Relaxed structures from a DFT study of these cases:
- an O vacancy with added N near the interface of orthorhombic Hf0.5Zr0.5O2(100) on amorphous Al2O3
- an O vacancy near the interface of orthorhombic Hf0.5Zr0.5O2(100) on amorphous Al2O3

They can include metastable forms and reference structures, such as a clean host or a free molecule. Learned potentials proposed many of the starting structures, and made any amorphous part.

A periodic cell (Al54Hf25NO180Zr25, net moment 1 μB), relaxed in r2SCAN:
285
Lattice="11.3069 0 0 0.0483 11.343 0 0 0 24.4208" pbc="T T T"
O 7.111 3.958 0.029
O 6.196 1.594 0.078
O 3.616 8.184 0.109
O 7.517 8.701 0.117
O 4.486 10.777 0.091
O 1.384 3.408 0.158
O 4.693 4.481 0.216
O 8.618 6.122 0.152
O 10.079 10.084 0.378
O 8.995 2.177 0.502
O 11.127 6.453 0.511
O 1.812 10.985 0.523
Zr 6.425 11.096 0.935
Zr 4.139 6.387 1.049
Zr 1.909 1.649 1.133
Zr 8.865 4.251 1.141
Zr 11.1 8.324 1.227
Hf 1.073 5.068 1.413
Hf 9.875 0.616 1.544
Hf 5.54 3.041 1.452
Hf 7.546 7.213 1.5
Hf 3.252 9.733 1.458
O 3.787 1.819 1.794
O 8.169 10.946 1.962
O 10.65 4.038 2.068
O 1.55 8.592 2.06
O 5.93 6.159 2.221
O 9.441 7.919 2.412
O 0.414 1.133 2.494
O 2.796 5.635 2.522
O 5.092 10.209 2.466
O 7.309 3.407 2.553
O 6.067 1.213 2.693
O 3.868 7.995 2.727
O 1.632 3.392 2.777
O 8.37 5.668 2.789
O 10.579 10.264 2.854
O 0.375 6.401 3.096
O 7.095 8.534 3.106
O 2.646 10.934 3.122
O 9.394 1.755 3.219
O 4.875 3.93 3.214
Zr 4.352 0.639 3.719
Zr 8.805 9.657 3.705
Zr 11.147 2.89 3.78
Zr 2.115 7.427 3.786
Zr 6.59 5.126 3.862
Hf 7.557 1.841 4.071
Hf 3.071 4.081 4.109
Hf 9.881 6.367 4.069
Hf 5.326 8.654 4.085
Hf 0.805 10.895 4.096
O 3.169 2.015 4.62
O 0.941 8.857 4.641
O 7.711 11.113 4.62
O 9.999 4.334 4.658
O 5.437 6.611 4.691
O 0.145 1.275 5.133
O 2.411 5.82 5.127
O 9.214 8.093 5.088
O 4.686 10.389 5.122
O 6.937 3.528 5.189
O 5.799 1.302 5.367
O 1.308 3.548 5.405
O 8.091 5.832 5.378
O 3.552 8.126 5.378
O 10.36 10.369 5.428
O 8.837 2.016 5.831
O 4.344 4.283 5.84
O 11.125 6.56 5.81
O 6.62 8.847 5.805
O 2.083 11.075 5.838
Zr 1.95 1.784 6.409
Zr 8.746 4.083 6.415
Zr 4.226 6.361 6.408
Zr 11.006 8.628 6.4
Zr 6.508 10.902 6.389
Hf 9.981 0.612 6.724
Hf 5.496 2.871 6.747
Hf 0.963 5.14 6.724
Hf 7.764 7.418 6.712
Hf 3.259 9.694 6.741
O 6.083 6.247 7.247
O 3.789 1.702 7.293
O 10.583 3.973 7.301
O 1.538 8.574 7.29
O 8.319 10.811 7.304
O 0.457 1.102 7.745
O 2.733 5.65 7.715
O 7.265 3.404 7.779
O 9.523 7.947 7.764
O 5.052 10.193 7.805
O 6.152 1.147 8.037
O 8.456 5.667 7.989
O 3.902 7.949 7.998
O 10.652 10.197 8.031
O 1.612 3.381 8.055
O 0.374 6.282 8.45
O 9.4 1.756 8.49
O 4.896 3.968 8.492
O 7.163 8.502 8.459
O 2.688 10.794 8.506
Zr 6.624 5.159 9.021
Zr 2.121 7.379 9.011
Zr 4.394 0.574 9.053
Zr 11.107 2.859 9.06
Zr 8.847 9.713 9.081
Hf 0.825 10.812 9.302
Hf 7.603 1.858 9.426
Hf 3.096 4.001 9.366
Hf 9.884 6.391 9.354
Hf 5.377 8.58 9.401
O 5.361 6.535 9.82
O 3.186 1.957 9.93
O 0.925 8.801 9.912
O 10.07 4.367 10.003
O 7.713 11.175 9.97
O 2.431 5.722 10.245
O 0.185 1.182 10.322
O 6.99 3.583 10.382
O 9.299 8.115 10.419
O 8.059 5.881 10.543
O 4.736 10.331 10.524
O 10.312 10.432 10.635
O 5.737 1.344 10.723
O 1.304 3.469 10.729
O 3.516 8.063 10.665
O 6.77 8.896 11.005
O 8.891 2.038 11.167
O 4.344 4.221 11.222
O 11.12 6.606 11.183
O 2.098 10.898 11.204
Zr 1.889 1.544 11.539
Zr 4.093 6.268 11.638
Zr 8.619 4.184 11.671
Zr 11.065 8.752 11.658
Zr 6.527 10.87 11.719
Hf 0.796 5.048 11.892
Hf 7.868 7.449 11.95
Hf 3.406 9.537 12.124
Hf 10.024 0.635 12.153
Hf 5.351 2.749 12.216
O 5.898 6.798 12.34
O 10.446 4.128 12.677
O 2.338 5.931 12.74
O 8.462 10.728 12.683
O 3.437 1.961 12.758
O 1.506 8.545 12.8
O 0.399 1.639 12.946
O 7.104 3.415 12.992
O 8.312 5.753 13.123
O 9.693 8.077 13.144
O 11.085 10.355 13.15
O 6.134 0.938 13.225
O 5.228 9.806 13.211
O 3.816 7.7 13.428
O 9.428 1.973 13.918
O 1.371 3.87 13.913
Al 5.61 7.711 13.932
N 7.389 8.354 13.856
O 2.878 10.448 13.902
Al 10.97 2.977 13.961
O 4.414 3.797 14.121
Al 2.107 7.165 14.059
Al 8.777 9.597 14.08
Al 2.895 2.894 14.176
Al 1.203 9.924 14.205
Al 7.921 2.729 14.378
O 0.316 6.377 14.494
Al 7.689 5.726 14.771
O 5.93 6.042 14.808
Al 10.183 7.366 14.758
Al 6.43 0.352 14.854
Al 4.228 9.948 15.011
Al 4.468 5.144 15.214
O 1.61 8.434 15.298
O 7.876 10.656 15.27
O 8.118 4.141 15.434
Al 0.977 4.962 15.413
O 2.765 5.812 15.361
O 10.08 9.064 15.422
O 6.962 1.858 15.518
O 5.206 8.478 15.511
O 2.372 2.103 15.554
O 10.82 3.865 15.604
O 0.786 10.991 15.645
O 8.909 6.624 15.742
O 5.102 11.303 15.814
Al 1.679 0.908 16.515
O 3.238 9.97 16.531
Al 11.042 9.978 16.613
Al 9.39 3.986 16.677
O 4.446 4.872 16.966
Al 6.117 8.155 16.995
Al 2.236 8.652 16.957
Al 8.233 10.322 16.966
Al 7.328 1.999 17.21
O 1.174 5.232 17.234
O 9.083 2.327 17.283
O 7.855 8.649 17.323
O 6.651 6.466 17.425
Al 2.928 5.665 17.487
O 9.836 10.905 17.476
Al 4.354 11.013 17.498
O 0.485 1.405 17.75
Al 8.558 6.9 17.678
O 7.311 0.305 17.765
O 3.106 7.387 17.777
O 0.747 9.184 17.829
O 2.809 0.661 17.867
Al 5.942 4.869 17.919
O 5.346 9.428 17.924
O 6.456 3.228 17.952
O 8.993 5.09 17.994
Al 10.129 1.212 18.206
O 10.338 7.169 18.251
Al 0.217 5.863 18.599
O 5.068 0.296 19.015
Al 1.653 1.103 19.179
O 3.112 5.357 19.308
Al 0.052 8.349 19.311
Al 6.902 0.106 19.477
O 1.218 7.006 19.494
Al 4.997 9.238 19.61
O 1.668 2.857 19.749
O 5.853 4.966 19.68
O 7.984 6.827 19.715
O 10.185 2.111 19.773
O 10.848 4.742 19.779
Al 3.061 7.253 19.767
O 3.218 9.217 19.837
O 4.991 7.499 19.872
Al 9.038 5.144 19.96
O 0.529 11.202 19.979
O 8.754 0.169 20.054
O 9.833 8.914 20.137
Al 3.048 3.891 20.245
O 4.443 2.843 20.308
O 8.118 3.705 20.314
Al 6.308 6.483 20.346
Al 4.446 1.09 20.447
O 6.797 1.635 20.37
Al 0.072 3.204 20.412
Al 6.268 3.388 20.44
O 6.421 10.013 20.358
O 2.763 0.56 20.519
Al 8.589 1.975 20.642
Al 2.055 10.255 20.749
Al 10.246 10.605 20.663
O 0.828 8.951 20.975
Al 8.909 7.711 21.144
O 9.313 6.001 21.567
O 3.039 7.179 21.805
O 2.511 4.299 21.938
O 5.007 0.306 21.968
O 7.745 8.72 22.045
O 0.203 2.758 22.12
O 6.424 6.27 22.08
Al 6.327 10.303 22.106
O 6.205 3.534 22.261
O 8.722 2.07 22.411
O 0.465 6.356 22.438
Al 0.277 8.116 22.409
O 2.784 10.107 22.419
O 10.299 10.579 22.414
Al 2.126 5.907 22.642
O 5.297 8.904 22.56
Al 3.593 8.562 22.802
Al 1.783 2.982 22.911
O 9.871 7.996 22.9
Al 3.645 0.148 23.107
Al 6.59 7.791 23.118
Al 10.057 6.005 23.291
O 2.73 1.606 23.386
Al 7.251 2.5 23.359
Al 10.176 2.468 23.426
Al 6.046 4.988 23.396
Al 8.851 9.593 23.408
O 7.439 10.883 23.383
O 10.034 4.227 23.77
O 0.82 8.94 23.832
Al 0.254 10.683 23.819
O 11.151 1.1 24.231
O 5.916 6.69 24.333
O 2.415 5.839 24.372

A periodic cell (Al54Hf25NO180Zr25, charge +4, net moment 1 μB), relaxed in r2SCAN:
285
Lattice="11.3069 0 0 0.0483 11.343 0 0 0 24.4208" pbc="T T T"
O 2.359 5.88 -0.002
O 6.206 1.635 0.064
O 3.662 8.178 0.12
O 7.629 8.641 0.079
O 4.511 10.803 0.115
O 1.397 3.404 0.164
O 4.696 4.519 0.195
O 8.793 6.138 0.212
O 10.093 10.101 0.367
O 9.006 2.162 0.51
O 11.044 6.455 0.462
O 1.811 10.975 0.532
Zr 6.44 11.134 0.928
Zr 1.917 1.634 1.123
Zr 4.165 6.395 1.063
Zr 8.881 4.188 1.164
Zr 11.088 8.444 1.306
Hf 5.522 3.053 1.437
Hf 1.097 5.032 1.449
Hf 9.884 0.618 1.529
Hf 7.547 7.234 1.528
Hf 3.272 9.736 1.458
O 3.793 1.839 1.794
O 8.187 10.934 1.975
O 10.663 4.05 2.08
O 1.561 8.612 2.083
O 5.91 6.207 2.246
O 9.443 7.907 2.435
O 0.409 1.128 2.491
O 7.299 3.406 2.53
O 2.811 5.632 2.533
O 5.104 10.209 2.476
O 6.069 1.218 2.673
O 3.859 8.001 2.746
O 1.634 3.393 2.773
O 8.357 5.663 2.776
O 10.616 10.204 2.824
O 0.369 6.416 3.065
O 7.102 8.536 3.104
O 2.652 10.951 3.112
O 9.394 1.758 3.207
O 4.878 3.943 3.204
Zr 4.356 0.64 3.705
Zr 8.806 9.668 3.707
Zr 11.146 2.877 3.78
Zr 2.111 7.424 3.789
Zr 6.583 5.129 3.855
Hf 7.554 1.837 4.048
Hf 3.077 4.078 4.104
Hf 9.871 6.372 4.058
Hf 5.322 8.656 4.087
Hf 0.819 10.893 4.084
O 3.172 2.019 4.623
O 9.993 4.339 4.644
O 7.705 11.114 4.623
O 5.449 6.614 4.723
O 0.951 8.861 4.661
O 0.146 1.265 5.125
O 2.405 5.814 5.129
O 9.206 8.095 5.098
O 4.674 10.387 5.123
O 6.933 3.523 5.166
O 5.791 1.3 5.353
O 1.296 3.545 5.391
O 8.07 5.84 5.367
O 3.551 8.117 5.403
O 10.345 10.369 5.406
O 8.838 2.016 5.811
O 4.349 4.295 5.832
O 11.122 6.569 5.795
O 6.618 8.855 5.808
O 2.083 11.076 5.828
Zr 1.931 1.785 6.387
Zr 8.749 4.08 6.368
Zr 4.216 6.355 6.401
Zr 10.989 8.631 6.385
Zr 6.5 10.899 6.372
Hf 9.96 0.606 6.709
Hf 5.48 2.861 6.707
Hf 0.955 5.142 6.693
Hf 7.755 7.426 6.705
Hf 3.236 9.699 6.726
O 3.766 1.741 7.294
O 10.574 3.987 7.28
O 6.055 6.293 7.316
O 1.531 8.571 7.307
O 8.303 10.819 7.315
O 0.435 1.094 7.737
O 7.242 3.402 7.746
O 2.716 5.645 7.716
O 9.505 7.943 7.776
O 5.024 10.196 7.798
O 8.463 5.652 7.938
O 6.123 1.151 8.024
O 1.585 3.378 8.034
O 10.627 10.188 8.039
O 3.907 7.911 8.064
O 0.38 6.289 8.436
O 9.376 1.778 8.467
O 4.881 4.02 8.483
O 7.143 8.539 8.481
O 2.656 10.806 8.492
Zr 6.65 5.109 8.94
Zr 4.355 0.597 9.025
Zr 11.072 2.879 9.023
Zr 2.094 7.382 8.988
Zr 8.811 9.715 9.089
Hf 3.065 3.978 9.311
Hf 9.885 6.39 9.312
Hf 0.794 10.855 9.275
Hf 7.573 1.853 9.38
Hf 5.33 8.681 9.388
O 3.145 1.969 9.916
O 0.924 8.816 9.935
O 10.094 4.376 9.995
O 7.72 11.206 9.981
O 5.704 6.649 10.107
O 2.461 5.717 10.245
O 0.129 1.213 10.314
O 6.971 3.57 10.36
O 8.112 5.782 10.417
O 9.221 8.065 10.458
O 4.656 10.374 10.48
O 5.697 1.359 10.722
O 1.302 3.509 10.748
O 3.518 8.054 10.726
O 10.32 10.404 10.671
O 6.703 9.011 11.026
O 8.884 2.086 11.131
O 4.351 4.24 11.21
O 11.18 6.628 11.152
O 2.008 10.934 11.183
Zr 1.853 1.588 11.528
Zr 8.622 4.156 11.643
Zr 4.031 6.207 11.576
Hf 7.386 7.233 11.575
Zr 11.066 8.685 11.577
Zr 6.462 10.947 11.735
Hf 0.833 5.068 11.935
Hf 9.981 0.698 12.056
Hf 3.296 9.634 12.112
Hf 5.354 2.741 12.23
O 5.616 7.056 12.598
O 3.413 1.948 12.742
O 10.42 4.21 12.689
O 8.408 10.869 12.696
O 2.376 6.117 12.788
O 0.356 1.622 12.933
O 1.38 8.604 12.883
O 7.104 3.427 12.973
O 8.022 5.831 12.97
O 5.075 9.981 13.107
O 6.149 1.006 13.258
O 9.765 7.745 13.254
N 8.665 8.335 13.287
O 10.806 10.307 13.351
O 1.376 3.904 13.796
O 9.405 1.982 13.863
Al 10.936 2.99 13.931
O 2.732 10.563 13.871
Al 2.88 2.898 14.137
O 4.432 3.743 14.106
O 3.617 8.07 14.056
Al 1.984 7.208 14.238
Al 5.28 7.526 14.226
Al 9.165 10.052 14.166
Al 1.106 9.973 14.267
Al 7.894 2.708 14.357
Al 7.694 5.718 14.709
O 0.326 6.342 14.757
Al 6.424 0.351 14.881
O 5.877 5.969 14.9
Al 4.191 9.911 14.857
Al 4.45 4.984 15.306
O 7.918 10.661 15.278
O 8.177 4.154 15.351
O 2.792 5.73 15.389
O 5.761 8.668 15.395
O 6.97 1.86 15.54
Al 1.054 4.833 15.473
O 1.31 8.483 15.459
O 2.287 2.373 15.624
O 10.854 3.793 15.596
O 10.067 9.174 15.627
O 8.774 6.717 15.692
Al 10.468 7.365 15.718
O 0.786 11.116 15.674
O 5.038 11.303 15.733
O 3.328 9.8 16.426
Al 1.668 1.063 16.508
Al 9.399 3.973 16.645
Al 11.152 10.094 16.742
O 4.449 4.789 17.047
Al 6.239 8.212 17.03
Al 2.245 8.634 17.008
Al 8.348 10.302 16.983
Al 7.339 1.978 17.233
O 9.091 2.339 17.266
O 1.244 5.093 17.286
O 6.631 6.491 17.448
O 7.934 8.662 17.438
Al 4.355 10.959 17.418
Al 2.95 5.598 17.572
Al 8.501 6.857 17.64
O 10.484 7.085 17.553
O 9.897 10.974 17.568
O 7.353 0.272 17.746
O 2.789 0.577 17.785
O 0.521 1.488 17.79
O 3.085 7.333 17.793
Al 5.973 4.87 17.944
O 0.852 9.285 17.94
O 5.331 9.397 17.9
O 6.502 3.238 17.959
O 8.982 5.088 17.964
Al 10.164 1.294 18.2
Al 0.209 5.879 18.487
O 5.07 0.277 18.947
Al 1.699 1.082 19.177
Al 6.903 0.075 19.448
O 3.117 5.372 19.392
O 1.142 7.012 19.463
Al 0.312 8.539 19.475
Al 4.993 9.237 19.592
O 10.841 4.757 19.697
O 5.904 4.988 19.692
O 8.081 6.821 19.668
O 10.184 2.082 19.8
O 1.691 2.841 19.774
Al 3.102 7.226 19.809
O 3.215 9.192 19.838
O 5.018 7.502 19.881
Al 9.037 5.101 19.95
O 0.577 11.146 20
O 8.716 0.127 20.12
O 9.97 8.86 20.07
O 6.77 1.616 20.337
O 4.469 2.848 20.276
O 8.129 3.666 20.307
Al 3.064 3.874 20.286
Al 6.366 6.513 20.331
O 6.401 10.005 20.343
Al 4.527 1.093 20.412
Al 0.079 3.219 20.384
Al 6.277 3.388 20.419
O 2.832 0.558 20.49
Al 8.572 1.935 20.654
Al 10.242 10.619 20.652
Al 2.14 10.286 20.806
Al 8.992 7.702 21.135
O 0.965 8.944 21.1
O 9.329 5.959 21.549
O 3.074 7.163 21.83
O 5.053 0.32 21.963
O 2.548 4.281 21.979
O 7.797 8.736 21.99
O 0.202 2.775 22.101
O 6.484 6.292 22.067
Al 6.363 10.306 22.093
O 6.197 3.554 22.241
O 8.706 2.054 22.418
O 0.5 6.323 22.448
O 10.33 10.554 22.4
Al 0.323 8.087 22.473
O 2.852 10.118 22.458
O 5.351 8.906 22.585
Al 2.166 5.884 22.667
O 9.903 7.977 22.83
Al 3.651 8.559 22.811
Al 1.777 2.965 22.911
Al 3.708 0.176 23.111
Al 6.656 7.799 23.104
Al 10.101 5.942 23.219
Al 7.24 2.54 23.331
O 2.732 1.594 23.392
Al 10.179 2.452 23.399
Al 6.057 5.011 23.363
Al 8.882 9.584 23.379
O 7.451 10.859 23.409
O 10.035 4.197 23.767
Al 0.281 10.685 23.807
O 0.82 8.916 23.899
O 11.163 1.1 24.212
O 6.009 6.684 24.344
O 7.151 4.021 24.416

A periodic cell (Al54Hf25NO180Zr25, charge +2, net moment 1 μB), relaxed in r2SCAN:
285
Lattice="11.3069 0 0 0.0483 11.343 0 0 0 24.4208" pbc="T T T"
O 7.11 3.961 0.041
O 6.188 1.595 0.075
O 3.637 8.188 0.113
O 7.573 8.667 0.081
O 4.5 10.786 0.098
O 1.387 3.407 0.156
O 4.698 4.487 0.207
O 8.632 6.109 0.157
O 10.086 10.083 0.375
O 8.967 2.167 0.483
O 11.135 6.46 0.508
O 1.808 10.992 0.532
Zr 6.421 11.105 0.93
Zr 4.147 6.387 1.044
Zr 1.904 1.648 1.13
Zr 8.86 4.247 1.143
Zr 11.097 8.324 1.248
Hf 5.529 3.045 1.441
Hf 1.074 5.067 1.404
Hf 9.865 0.616 1.531
Hf 7.548 7.212 1.489
Hf 3.245 9.738 1.451
O 3.781 1.821 1.797
O 8.165 10.937 1.965
O 10.648 4.047 2.07
O 1.542 8.616 2.083
O 5.918 6.18 2.22
O 9.426 7.92 2.422
O 0.396 1.138 2.486
O 2.782 5.645 2.526
O 5.078 10.215 2.47
O 7.292 3.413 2.554
O 6.06 1.212 2.687
O 3.851 8.002 2.738
O 1.623 3.391 2.771
O 8.356 5.67 2.786
O 10.566 10.262 2.856
O 0.356 6.426 3.092
O 7.077 8.539 3.1
O 2.631 10.947 3.121
O 9.376 1.762 3.203
O 4.859 3.94 3.206
Zr 4.334 0.647 3.704
Zr 8.781 9.665 3.692
Zr 11.129 2.893 3.763
Zr 6.569 5.135 3.848
Zr 2.099 7.435 3.781
Hf 7.54 1.848 4.053
Hf 3.053 4.088 4.094
Hf 9.859 6.383 4.058
Hf 5.309 8.661 4.076
Hf 0.79 10.897 4.083
O 3.154 2.026 4.624
O 9.975 4.347 4.649
O 7.694 11.119 4.626
O 5.415 6.616 4.702
O 0.932 8.865 4.666
O 0.125 1.275 5.123
O 2.386 5.825 5.132
O 9.19 8.103 5.095
O 4.661 10.394 5.121
O 6.913 3.534 5.177
O 5.775 1.309 5.358
O 1.278 3.556 5.392
O 8.053 5.847 5.373
O 3.528 8.129 5.404
O 10.339 10.373 5.436
O 8.82 2.026 5.819
O 4.321 4.301 5.838
O 11.1 6.574 5.812
O 6.597 8.857 5.81
O 2.063 11.085 5.838
Zr 1.91 1.79 6.386
Zr 8.726 4.09 6.375
Zr 4.195 6.366 6.398
Zr 10.974 8.637 6.392
Zr 6.482 10.907 6.37
Hf 9.948 0.614 6.712
Hf 5.462 2.873 6.712
Hf 0.944 5.151 6.696
Hf 7.739 7.434 6.702
Hf 3.221 9.706 6.734
O 3.749 1.735 7.29
O 10.556 4.001 7.286
O 6.039 6.292 7.285
O 1.502 8.593 7.331
O 8.286 10.819 7.316
O 0.416 1.107 7.741
O 2.702 5.658 7.728
O 7.223 3.416 7.756
O 9.489 7.95 7.771
O 5.009 10.206 7.797
O 6.109 1.161 8.026
O 1.569 3.39 8.036
O 8.431 5.668 7.957
O 3.869 7.944 8.059
O 10.605 10.2 8.064
O 0.364 6.297 8.448
O 9.356 1.784 8.469
O 4.863 4.011 8.486
O 7.128 8.534 8.483
O 2.638 10.81 8.508
Zr 4.34 0.603 9.026
Zr 11.05 2.885 9.023
Zr 6.611 5.146 8.962
Zr 2.068 7.407 9.017
Zr 8.795 9.727 9.091
Hf 3.047 4.006 9.311
Hf 9.866 6.39 9.308
Hf 0.777 10.831 9.309
Hf 7.555 1.88 9.383
Hf 5.32 8.659 9.393
O 3.135 1.992 9.911
O 10.014 4.377 9.965
O 5.502 6.607 9.977
O 0.899 8.814 9.989
O 7.706 11.218 9.973
O 0.115 1.214 10.314
O 2.442 5.734 10.265
O 6.963 3.601 10.365
O 9.244 8.078 10.434
O 8.052 5.862 10.471
O 4.661 10.377 10.479
O 5.693 1.373 10.715
O 1.265 3.531 10.735
O 3.497 8.079 10.746
O 10.303 10.402 10.707
O 6.712 8.991 11.027
O 8.87 2.102 11.13
O 4.331 4.239 11.223
O 11.147 6.607 11.158
O 2.021 10.966 11.189
Zr 1.838 1.618 11.516
Zr 8.613 4.186 11.644
Zr 4.081 6.227 11.551
Hf 7.603 7.351 11.735
Zr 11 8.666 11.671
Zr 6.461 10.947 11.725
Hf 0.859 5.1 11.95
Hf 9.964 0.709 12.063
Hf 3.288 9.653 12.108
Hf 5.347 2.743 12.233
O 5.7 7.061 12.564
O 3.403 1.947 12.735
O 10.438 4.206 12.663
O 8.383 10.919 12.687
O 2.411 6.126 12.793
O 0.357 1.625 12.934
O 1.401 8.627 12.877
O 7.097 3.43 12.976
O 8.092 5.807 13.02
O 5.085 9.961 13.108
O 6.106 1.002 13.25
N 8.853 8.351 13.256
O 10.81 10.336 13.365
O 10.019 7.688 13.489
O 1.396 3.894 13.792
O 9.409 2 13.859
Al 10.942 3 13.914
O 2.747 10.561 13.887
Al 2.888 2.887 14.138
O 4.447 3.715 14.122
O 3.638 8.055 14.065
Al 9.137 10.014 14.127
Al 2.002 7.201 14.232
Al 5.308 7.515 14.196
Al 1.11 9.99 14.261
Al 7.898 2.713 14.355
Al 7.703 5.705 14.731
O 0.394 6.306 14.748
Al 6.42 0.337 14.864
O 5.885 5.953 14.882
Al 4.202 9.882 14.857
Al 4.471 4.967 15.313
O 7.901 10.647 15.251
O 8.182 4.141 15.371
O 2.822 5.709 15.408
O 1.283 8.492 15.446
O 5.779 8.639 15.392
O 6.981 1.84 15.523
Al 1.081 4.812 15.478
Al 10.444 7.405 15.523
O 2.302 2.378 15.635
O 10.868 3.786 15.586
O 8.769 6.713 15.695
O 10.014 9.232 15.679
O 0.803 11.118 15.683
O 5.042 11.282 15.73
O 3.337 9.77 16.425
Al 1.682 1.062 16.51
Al 9.421 3.963 16.646
Al 11.168 10.087 16.748
Al 8.413 10.267 16.931
Al 6.266 8.196 17.029
Al 2.237 8.616 17
O 4.474 4.779 17.056
Al 7.369 1.949 17.212
O 9.118 2.325 17.257
O 1.259 5.062 17.289
O 6.666 6.472 17.443
O 7.949 8.654 17.447
Al 4.367 10.935 17.413
O 10.508 7.104 17.483
Al 2.962 5.584 17.563
Al 8.562 6.859 17.599
O 9.929 10.974 17.593
O 7.395 0.241 17.722
O 2.802 0.561 17.779
O 0.543 1.497 17.795
O 3.086 7.321 17.785
O 6.549 3.235 17.909
Al 6.005 4.855 17.942
O 5.342 9.377 17.9
O 9.048 5.091 17.962
O 0.874 9.291 17.952
Al 10.187 1.29 18.207
Al 0.187 5.88 18.439
O 5.101 0.286 18.918
Al 1.716 1.078 19.177
Al 6.934 0.064 19.423
O 3.138 5.364 19.387
O 1.14 6.992 19.436
Al 0.31 8.513 19.464
Al 5.016 9.207 19.593
O 10.864 4.766 19.703
O 5.927 4.96 19.691
O 8.103 6.802 19.682
O 10.204 2.089 19.799
O 1.711 2.833 19.78
Al 3.109 7.213 19.802
O 3.239 9.178 19.834
O 5.04 7.475 19.872
Al 9.066 5.109 19.981
O 0.592 11.156 20.01
O 8.739 0.125 20.117
O 9.977 8.846 20.083
O 6.794 1.612 20.314
O 4.49 2.841 20.29
O 8.151 3.669 20.311
Al 3.083 3.869 20.285
Al 6.388 6.487 20.332
O 6.417 10.005 20.333
Al 4.554 1.083 20.394
Al 0.097 3.229 20.387
O 2.86 0.542 20.467
Al 6.303 3.38 20.461
Al 8.592 1.934 20.652
Al 10.257 10.61 20.656
Al 2.153 10.275 20.792
O 0.972 8.935 21.081
Al 8.999 7.686 21.152
O 9.35 5.963 21.579
O 3.081 7.165 21.808
O 5.064 0.316 21.951
O 2.555 4.283 21.965
O 7.804 8.719 21.998
O 0.21 2.786 22.105
O 6.498 6.264 22.066
Al 6.369 10.302 22.085
O 6.242 3.521 22.27
O 8.732 2.051 22.41
O 0.505 6.334 22.443
O 2.864 10.12 22.439
O 10.332 10.544 22.402
Al 0.331 8.089 22.47
O 5.351 8.897 22.556
Al 2.167 5.89 22.651
Al 3.651 8.559 22.807
Al 1.788 2.975 22.91
O 9.911 7.978 22.881
Al 3.712 0.179 23.1
Al 6.646 7.78 23.096
Al 10.081 5.983 23.302
O 2.738 1.599 23.379
Al 7.287 2.491 23.39
Al 10.186 2.467 23.41
Al 6.07 4.988 23.389
Al 8.876 9.588 23.396
O 7.459 10.869 23.388
O 10.045 4.215 23.786
Al 0.268 10.68 23.828
O 0.844 8.94 23.875
O 11.148 1.101 24.22
O 5.926 6.689 24.311
O 2.424 5.843 24.382
